At the PBEsol ΔSCF on HSE06 geometries level, an In atom (bonded to 4 O at 2.08 to 2.12 Å; 4.0 Å from the defect's centre; 0.8 Å into the amorphous Al2O3 from the interface) at an O vacancy with added H (charge +3; 2.2 Å into the amorphous In3GaZn2O8 from the interface) in a stack of amorphous Al2O3 on amorphous In3GaZn2O8 (remark: atoms' shifts narrowly missed their lab check; one small model of the interface; includes a wider rearrangement of the stack; atoms move off their sites; the passivant doesn't stay bonded at the defect; a final state kept from drawing electrons into an empty level; includes this model's interface dipole) shows a core-level In 3d binding-energy shift (relative to the mean line inside the amorphous In3GaZn2O8 without the defect) of 1.48 eV, an initial-state part of the In 3d shift (relative to the mean line inside the amorphous In3GaZn2O8 without the defect) of 1.25 eV and a final-state (screening) part of the In 3d shift (relative to the mean line inside the amorphous In3GaZn2O8 without the defect) of 0.23 eV.

According to r2SCAN+rVV10 + spin-orbit coupling, a same-plane selenium divacancy in freestanding single-layer SnSe with the puckered structure (remark: such values missed their lab check) has a transition level above valence band (+1/0) of 0.33 eV, a transition level below conduction band (+1/0) of 0.97 eV and a transition level relative to the vacuum level (+1/0) of -4.31 eV.